{"formula": "Fr5Br4I", "sg": "Immm", "case": "(100) surface, 5.2 Å film", "xc": "r²SCAN", "EA [eV]": 1.23}
{"formula": "InS", "case": "2D slab", "xc": "LDA", "EA [eV]": 4.94}
{"formula": "(11-20) Cd2RaP2 surface", "sg": "#164", "case": "4.4 Å film", "xc": "HSE06", "EA [eV]": 2.59}
{"formula": "(100) beta-GaAgO2 surface", "case": "5.5 Å film", "xc": "GGA-PBEsol", "EA [eV]": 4.97}
{"formula": "HfS2Br2", "case": "2D slab", "xc": "LDA", "EA [eV]": 4.61}
{"formula": "HgHI", "sg": "P1", "case": "sheet, 2 layers", "xc": "PBEsol+D3", "EA [eV]": 4.35}
{"formula": "(100) In6P5As surface", "sg": "#5", "case": "6.3 Å film", "xc": "r²SCAN", "EA [eV]": 4.49}
{"formula": "(001) MgK2H4 surface", "sg": "#139", "case": "13.4 Å film", "xc": "PBEsol+D3", "EA [eV]": 0.69}
{"formula": "NaAlSe2", "sg": "I-42d", "case": "(110) surface, 11.7 Å film", "xc": "revTPSS", "EA [eV]": 2.70}
{"formula": "(100) ordered InP0.6As0.4 surface", "sg": "#5", "case": "18.8 Å film", "xc": "rSCAN", "EA [eV]": 3.63}
{"formula": "(001) Ca2SiO4 surface", "sg": "#15", "case": "5.9 Å film", "xc": "r²SCAN", "EA [eV]": 2.16}
{"formula": "(100) zircon-type VLuO4 surface", "case": "10.5 Å film", "xc": "HSE06", "EA [eV]": 4.04}
{"formula": "(010) ordered Cs0.4Li0.6Br surface", "sg": "#12", "case": "8.7 Å film", "xc": "r²SCAN", "EA [eV]": 1.32}
{"formula": "(100) Al2MgGeN4 surface", "sg": "#121", "case": "11.3 Å film", "xc": "HSE06", "EA [eV]": 5.72}
{"formula": "(100) TaMg2N3 surface", "sg": "#36", "case": "15.2 Å film", "xc": "r2SCAN+D3(BJ)-ATM", "EA [eV]": 1.62}
{"formula": "(100) ordered Cd0.5Zn0.5S surface", "sg": "#31", "case": "3.9 Å film", "xc": "HSE06", "EA [eV]": 3.18}